Computed values

a single Pd atom on unsupported monolayer hexagonal BN with one B vacancy at 2% equibiaxial tensile strain was studied in r2SCAN+rVV10 (remark: this method missed its lab check), where its −ΔE$_{ads}$ at the most stable site, relative to the free atom equals 5.92 eV, its saddle-point energy for permeation relative to the free atom equals -4.60 eV, its most favourable site energy per Pd atom relative to bulk Pd equals -1.48 eV, its E$_{f}$ of the penetration transition state (μ_Pd = bulk Pd) equals -0.16 eV, its energy at the most stable site relative to an adatom on the pristine sheet equals -4.52 eV and its relative energy of the pass-through transition state (zero: adatom on pristine sheet) equals -3.20 eV.
Zn on free-standing graphene with a 21.8° tilt GB (5-7 defects) was studied in rev-vdW-DF2 on r2SCAN+rVV10 geometries (remark: the same calculation in r2SCAN+rVV10 missed its lab check), where its −ΔE$_{ads}$ at the most stable site, relative to the free atom equals 0.13 eV, its saddle-point energy for permeation relative to the free atom equals 7.04 eV, its energy at the most stable site relative to an adatom on the pristine sheet equals 0.00 eV and its relative energy of the pass-through transition state (zero: adatom on pristine sheet) equals 7.16 eV.
Within r2SCAN+rVV10, a single Rh atom on free-standing graphene with a V4 pore formed by removing a C atom together with its three nearest neighbours, 6 rim atoms each capped by one H (remark: this method missed its lab check; a lower state that displaces an atom of the sheet isn't counted) is found to have a −ΔE$_{ads}$ at the most stable site, relative to the free atom of 2.88 eV, a most favourable site energy per Rh atom relative to bulk Rh of 2.91 eV and an energy at the most stable site relative to an adatom on the pristine sheet of -1.48 eV.
a single Al atom on free-standing graphene with a V4 pore formed by removing a C atom together with its three nearest neighbours, 6 rim atoms each capped by one H was studied in r2SCAN+rVV10 (remark: this method missed its lab check), where its −ΔE$_{ads}$ at the most stable site, relative to the free atom equals 1.95 eV, its saddle-point energy for permeation relative to the free atom equals -0.73 eV, its most favourable site energy per Al atom relative to bulk Al equals 1.78 eV, its E$_{f}$ of the penetration transition state (μ_Al = bulk Al) equals 3.01 eV, its energy at the most stable site relative to an adatom on the pristine sheet equals -0.88 eV and its relative energy of the pass-through transition state (zero: adatom on pristine sheet) equals 0.34 eV.
Within RPBE on r2SCAN+rVV10 geometries, one Mn atom on free-standing pristine monolayer 1T-HfS2 (remark: the same calculation in r2SCAN+rVV10 missed its lab check; may not be converged) is found to have a −ΔE$_{ads}$ at the most stable site, relative to the free atom of 2.03 eV and a saddle-point energy for permeation relative to the free atom of 0.72 eV.
Within rev-vdW-DF2 on r2SCAN+rVV10 geometries, single Cr adatom on a free-standing pristine 1H-MoTe$_{2}$ monolayer (remark: the same calculation in r2SCAN+rVV10 missed its lab check) is found to have a −ΔE$_{ads}$ at the most stable site, relative to the free atom of 2.73 eV.
The C-C pair (interstitial C) in Ir (Fm-3m) (108-site supercell) was studied in DFT-r2SCAN (remark: not checked against measurements; may not be converged with the k-mesh), where its binding energy (most stable structure identified, positive for attraction and negative for repulsion) equals -0.038 eV.
one yttrium adatom on unsupported graphene with a 555–777 reconstructed divacancy was studied in r2SCAN+rVV10 (remark: this method missed its lab check; an electronic state is unsure), where its −ΔE$_{ads}$ at the most stable site, relative to the free atom equals 4.18 eV, its saddle-point energy for permeation relative to the free atom equals 2.05 eV, its most favourable site energy per Y atom relative to bulk Y equals 0.16 eV, its E$_{f}$ of the penetration transition state (μ_Y = bulk Y) equals 6.38 eV, its energy at the most stable site relative to an adatom on the pristine sheet equals -2.43 eV and its relative energy of the pass-through transition state (zero: adatom on pristine sheet) equals 3.80 eV.